First-principles data

When In5Al3 in Amm2, #38 is calculated with mBEEF, the average volume per atom is 22 A^3/atom.